DFT results

- indium gallium phosphide InGa2P3 [Imm2], (010) surface plane, 17.7 Å film: revPBE conduction band minimum below the vacuum level 4.28 eV
- molybdenum monocarbide (MoC) [F-43m], (110) surface plane, 11.5 Å film: PET-MAD-S 1.6 (machine-learned potential) γ_surf 1.66 J/m²